First-principles data

At the hybrid DFT (HSE06) level, O interstitial in low-density amorphous InGaZnO₄ (4.75 g/cm³) (at a site where it rests at charge 0 as a peroxide ion, with O bonded to Ga at 1.91 Å, In at 2.21 Å, and O bonded to Zn at 2.06 Å, In at 2.22 Å, Fermi level at the conduction band minimum, against ½O2) (remark: a learned potential made the glass; not checked against measurements, and a related check on crystals missed; a single hole may be bound too weakly; one site in one model; a lower form of another sort isn't counted) shows a defect formation energy, q = -1 of -0.06 eV. According to optB88-vdW//rev-vdW-DF2, CH₃O adsorbed on Mo(110) already carrying 6.2 Br adatoms per square nanometre (periodic surface cell of 1.12 square nanometres) (remark: the same calculation in rev-vdW-DF2 missed its lab check on clean surfaces) has a formation energy relative to CH₄(g), H₂O(g) and H₂(g) of -0.50 eV and an adsorption energy penalty vs. the clean surface (positive = weaker binding) of 0.14 eV. According to RPBE//rev-vdW-DF2, CICO on the (0001) surface of ruthenium (remark: the same calculation in rev-vdW-DF2 missed its lab check; some starts fell apart, so it may be short-lived) has a formation energy ΔE_f with respect to gaseous H₂O, CH₄, HI and H₂ of 6.18 eV. At the RPBE//rev-vdW-DF2 level, CCHCH2CCCHCHC adsorbed on Rh(211) (remark: the same calculation in rev-vdW-DF2 missed its lab check) shows an energy of formation from CH₄(g) and H₂(g) of 10.42 eV. According to HISS, interstitial F in amorphous In-Ga-Zn oxide (In:Ga:Zn = 4:1:1) (at a site where it rests at charge -1 as a fluoride ion, with F bonded to In at 2.11 Å, In at 2.15 Å, In at 2.64 Å, Fermi level at the conduction band minimum, against ½F2) (remark: a learned potential made the glass; not checked against measurements; one site in one model) has a defect formation energy, q = -1 of -3.62 eV. According to RPBE//rev-vdW-DF2, SiH on the (111) surface of iridium (remark: the same calculation in rev-vdW-DF2 missed its lab check) has an energy of formation from SiH₄(g) and H₂(g) of -1.68 eV.